Q: What does r2SCAN+rVV10 give for ordered Sn0.625Ge0.375O (Cm, No. 8)?
A: The mean electron effective mass is 0.41 electron masses.